Computed values

r2SCAN meta-GGA run on TiZrCN (space group P4/mmm, #123) finished: lowest optical phonon frequency at Γ (imaginary shown as negative) = 245.1 cm^-1
GFN1-xTB (tight binding) run on Cu7Ag (space group Fm-3m, #225) finished: lowest optical phonon frequency at Γ (imaginary shown as negative) = 66.88 cm^-1
PET-MAD-S 1.6+D3(BJ) (machine-learned potential) run on NaCdF3 (space group Pm-3m, #221) finished: lowest optical phonon frequency at Γ (imaginary shown as negative) = -135.1 cm^-1
GGA-PBEsol run on CaHfN2 (space group Pmmn, #59) finished: lowest optical phonon frequency at Γ (imaginary shown as negative) = -31.60 cm^-1